DFT results

1. PuAgBr6 (#12): r2SCAN+rVV10 formation energy per atom -1.08 eV per atom
2. HfTi2Zn (P4/mmm): r2SCAN meta-GGA formation energy per atom -0.09 eV per atom
3. Pd2OF2 (P1): r2SCAN meta-GGA formation energy per atom -0.95 eV per atom
4. BiPdIrO6 (P42nm): r2SCAN meta-GGA formation energy per atom -0.78 eV per atom
5. Ba6Ti2Nb10Si8O51 (P1): r2SCAN meta-GGA formation energy per atom -3.13 eV per atom
6. AuBa5 (#123): r2SCAN meta-GGA formation energy per atom -0.26 eV per atom
7. La2HAsO (#119): r2SCAN meta-GGA formation energy per atom -2.13 eV per atom
8. MgSr2Cl6 (#14): r2SCAN+rVV10 formation energy per atom -2.69 eV per atom
9. Zn2Ni9Mo (#123): r2SCAN meta-GGA formation energy per atom -0.11 eV per atom
10. CaCo3P2 (C2/m): r2SCAN meta-GGA formation energy per atom -0.65 eV per atom
11. In3Se (Imm2): r2SCAN+rVV10 formation energy per atom -0.24 eV per atom
12. Ni2Fe2W (#12): r2SCAN meta-GGA formation energy per atom 0.08 eV per atom